{"compound": "MnFe2Ni", "space_group": "I4/mmm", "system": "(100) surface, 3.5 Å film", "method": "HSE06", "theoretical band gap [eV]": 0.00}
{"compound": "AcScO₃", "space_group": "R3̄c, #167", "system": "neutral O vacancy (V_O), 40-atom cell, from the pure elements", "method": "PBEsol", "defect formation energy [eV]": 6.38}
{"compound": "Sc₂O", "space_group": "I4₁/amd, #141", "system": "(101) facet, 11.9 Å film", "method": "PBEsol", "theoretical band gap [eV]": 0.00}
{"compound": "Rh₈Cu", "space_group": "I4/mmm, #139", "method": "r²SCAN+SOC", "remark": "doubtful: it includes the strain energy of another functional's geometry", "energy of formation [eV per atom]": 0.05}
{"compound": "Nb₄Au", "space_group": "C2/m, #12", "system": "(100) facet, 20.2 Å film", "method": "r²SCAN", "surface energy [J/m²]": 3.22}
{"compound": "Pd₉Au₂Zn", "space_group": "P4/mmm, #123", "system": "substitutional Ag on the Pd site (Ag_Pd) (site 2 of 4), 1 in 36", "method": "PBEsol", "density of states within about 0.4 eV of the Fermi level [states/eV per atom]": 1.023}
{"compound": "La4Pd3Rh", "space_group": "Cm", "method": "MACE-MPA-0 (machine-learned potential)", "energy of formation [eV per atom]": -0.83}
{"compound": "CaMgPt2Al2", "space_group": "P-3m1", "system": "(10-10) surface, 3.8 Å film", "method": "r²SCAN", "work function [eV]": 4.42}
{"compound": "HfTiNi₂", "space_group": "P2₁/m, #11", "system": "(010) facet, 4.0 Å film", "method": "HISS", "density of states within about 0.2 eV of the Fermi level [states/eV per atom]": 0.690}
{"compound": "antimony(III) sulfide", "system": "neutral Sb on the S site (Sb_S) (3-fold site) in a sheet, 30-atom cell, Sb-rich", "method": "PET-OMat-S (machine-learned potential)", "defect formation energy [eV]": 0.99}
{"compound": "SrScPd₂Al", "space_group": "I4̄m2, #119", "method": "LDA", "density of states within about 0.4 eV of the Fermi level [states/eV per atom]": 0.730}
{"compound": "delafossite ScCuO2", "space_group": "R-3m", "system": "Sn substituting for Sc, 1 in 13", "method": "r²SCAN", "lattice constant a [Å]": 3.234, "lattice constant c [Å]": 17.06, "mean distance from the doped site to its 6 nearest neighbours [Å]": 2.215, "change in volume per atom [%]": 1.268}
{"compound": "HgPb₂Br₄", "space_group": "C2/m, #12", "system": "(001) facet, 7.2 Å film", "method": "r²SCAN", "electron affinity [eV]": 4.52}
{"compound": "Cd₂HgO₃", "space_group": "Imm2, #44", "system": "(010) facet, 16.2 Å film", "method": "HSE06", "theoretical smallest direct gap [eV]": 0.776}
{"compound": "V₆WO₁₂", "space_group": "R3̄, #148", "system": "neutral O vacancy (Vac_O) (4-fold site), 38-atom cell", "method": "r²SCAN", "mean outward shift of the defect site's first shell of neighbours [Å]": -0.034, "largest shift of a host atom [Å]": 0.248}
{"compound": "In₂PAs", "space_group": "Pmn2₁, #31", "system": "(100) facet, 4.2 Å film", "method": "r²SCAN", "ionization potential [eV]": 5.46}